Calculated properties

At the DFT-r2SCAN level, a free-standing 0.8 nm thick (0001) film of MoP (space group P-6m2) (5 atomic layers, both faces Mo-terminated, with 5.5 Cl atoms/nm² adsorbed in an ordered layer on the top face, 300 K, current along [1-100]) (remark: not checked against measurements; the adsorbed atoms are so close that they probably repel and overlap) shows a Sharvin conductance per unit width of 7.00 G₀/nm, a ballistic conductance per unit cross-sectional area of 0.682 ×10¹⁵ S/m², a ballistic conductance per unit area relative to bulk of 1.15 and a σ/σ_bulk (same constant τ) of 0.456. At the PBEsol on rescaled r2SCAN geometries level, a free-standing (110) nanofilm (thickness 0.43 nm) of trimolybdenum silicide (Mo3Si) (space group Pm-3n) (conduction along [001] at 300 K, 5 layers of atoms, each face ending in silicon) (remark: not checked against measurements) shows a Sharvin conductance per unit width with EF shifted by -0.2 eV of 4.01 G₀/nm, a Sharvin conductance per unit width with EF shifted by -0.1 eV of 3.32 G₀/nm, a Sharvin conductance per unit width with EF shifted by +0.1 eV of 2.32 G₀/nm and a Sharvin conductance per unit width with EF shifted by +0.2 eV of 2.10 G₀/nm.